r²SCAN+rVV10 predicts that Au2Cs3Br11 (P21/c, monoclinic) has a mean Bader charge (Cs) of 0.85 e, a mean Bader charge (Au) of 0.52 e and a mean Bader charge (Br) of -0.33 e. r²SCAN+U predicts that CuBiAgO4 (Imma, orthorhombic) has a mean Bader charge (Ag) of 0.70 e, a mean Bader charge (Bi) of 2.48 e, a mean Bader charge (Cu) of 1.19 e and a mean Bader charge (O) of -1.09 e. r²SCAN gives InAgCa2 (Fm-3m, cubic) a mean Bader charge (Ca) of 1.33 e, a mean Bader charge (Ag) of -1.20 e and a mean Bader charge (In) of -1.46 e. r²SCAN gives α-Al11La3 a mean Bader charge (La) of 1.22 e and a mean Bader charge (Al) of -0.33 e.